Computed values

HCOOH adsorbate on dimerized Si0.5Ge0.5(100), 2×1 reconstruction, every dimer atom carrying exactly one H, coverage 0.82 per nm², reacted: CH3O2 (with H from the surface, on Si) by rev-vdW-DF2//r²SCAN+rVV10 (remark: not checked against measurements; one random arrangement of the alloy; other products may be lower) => reactive adsorption energy from the gas (negative if exothermic) -0.95 eV